Calculated properties

Formula & Symmetry & Case & Functional & Cell length a [Å] & c-axis lattice parameter [Å] & Density ρ [g/cm3] & Average nearest-neighbor distance [Å] & Minimum first-shell distance around Ge [Å] & Longest Ge–X distance (X = first-shell neighbor) [Å] \\
\hline
wurtzite SiGe & P6_3mc & (0001) biaxial strain, ε = -1.6% & PBEsol & 3.838 & 6.473 & 4.051 & 2.367 & 2.367 & 2.403 \\